Calculated properties

Q: What does PBEsol give for Co2WNb2Ti (I4mm) (+1.5% (001) biaxial strain)?
A: The mean density of states in a window of roughly ±0.4 eV centred on E_F is 1.114 states/eV per atom, the strain energy is 7.885 meV per atom and the direction-averaged in-plane stress σ_ip (positive for tension) is 5.628 GPa.

Q: What does r2SCAN give for Ir3Ti4 (R-3)?
A: The mean density of states in a window of roughly ±0.4 eV centred on E_F is 0.966 states/eV per atom.